Simulation summary

formula	case	functional	remark	result
α-cristobalite SiO₂(101) surface with 4.9 single silanol groups/nm²	reaction O-SiH3* + iPrOH → O-SiH2(OiPr)* + H2 (co-reactant's ligand exchange; following O-H* + SiH3(NiPr2) → O-SiH3* + HNiPr2; the grafted Si is bonded to one O of the surface), 1.63 nm² cell	HSE06-D3(BJ)//r2SCAN+rVV10	r2SCAN+rVV10 missed its lab check on barriers; a higher saddle may lie on the way	intrinsic activation energy (adsorbed state to transition state) 1.43 eV; transition-state energy relative to the separated reactants 0.54 eV; reverse barrier from the adsorbed products 1.92 eV
amorphous-phase Al₂O₃ with a clean, unfunctionalized surface	etch step *AlCl + HCl(g) → *AlCl-Cl + H (on 1 Cl) (HCl splitting its H-Cl bond; once the site has reacted with 1 HCl), at a site with one Al that starts bonded to O at 1.71, O at 1.79, O at 1.82 and Cl at 2.11 Å, 1.11 nm² cell	rev-vdW-DF2//r2SCAN+rVV10	not checked against measurements; a lower path may exist; one patch of a glass that a learned potential made	barrier height ΔE‡ above the adsorbed pre-reaction complex 0.88 eV; transition-state energy relative to the separated reactants 0.31 eV